First-principles data

r2SCAN+rVV10 with HSE06 band edges run on Hf₃ZrS₈ (R-3m, No. 166), interstitial H atom (Hᵢ), in the growth limit that most favours this defect finished: defect formation energy with E_F halfway between the VBM and CBM = 0.77 eV